Q: What does RPBE ΔSCF on r²SCAN+rVV10 geometries give for a P atom (bonded to 3 C and Au) of gaseous trimethyl(trimethylphosphine)gold (AuMe3(PMe3)) (isolated gas-phase molecule) (remark: its lab check passed, but lacked some of these elements)?
A: The P 2p3/2 photoelectron peak position on a vacuum-referenced binding-energy scale calibrated with one experimental line is 136.76 eV and the P 2p3/2 XPS peak shift in binding energy, referenced to P with 3 bonded H neighbours in PH₃ vapour is -0.28 eV.

Task: estimate the r²SCAN ΔSCF on r²SCAN+rVV10 geometries result for InP(100)-(2×2), ending in P dimers with one H each (remark: its lab check passed, but had no case like this).
Answer: P 2p3/2 core ionization energy at an interior site around 6 Å deep (from the vacuum level, calibrated to one experimental peak) 133.17 eV

Task: estimate the PBEsol ΔSCF on r²SCAN+rVV10 geometries result for a P atom (bonded to 3 H, and to Si of the surface) of intact adsorbed PH3 on dried a-SiO₂ slab with a free OH coverage of 1.4 nm⁻² and strained Si exposed at the surface (surface coverage 0.69 nm⁻²) (remark: its lab check passed, but had no case like this; one small patch, and a learned potential made the glass; the surface is metastable, as it has a lower form).
Answer: EB(P 2p3/2) (adsorbate-free surface E_vac = 0, calibrated to one experimental line) 138.42 eV

Task: estimate the PBEsol ΔSCF on r²SCAN+rVV10 geometries result for a P atom (bonded to 3 H, and to Al of the surface) of intact adsorbed PH3 on amorphous Al₂O₃ bearing 7.2 OH groups per square nanometer (surface coverage 0.90 nm⁻²) (remark: its lab check passed, but had no case like this; one small patch, and a learned potential made the glass; the surface is metastable, as it has a lower form).
Answer: EB(P 2p3/2) (adsorbate-free surface E_vac = 0, calibrated to one experimental line) 137.01 eV

Q: What does HSE06 ΔSCF give for an added P atom (bonded to 1 O at 1.66 Å, 1 Si at 2.29 Å and 1 Ge at 2.33 Å; 0.5 Å into the Si0.75Ge0.25 from the Si0.75Ge0.25/SiO2 interface at the channel's upper face) at a Si dangling bond (backed by one Ge, one O and one Si) with P in place of the Si (charge 0; 0.5 Å into the Si0.75Ge0.25 from the Si0.75Ge0.25/SiO2 interface at the channel's upper face) in a stack of HfO2/SiO2 on Si0.75Ge0.25(001) strained to Si (remark: atoms' shifts narrowly missed their lab check; one small model of the interface; the alloy is an ordered stand-in)?
A: The P 2p3/2 core-level energy below the Si₀.₇₅Ge₀.₂₅ valence band maximum, with one-point calibration to experiment is 129.74 eV.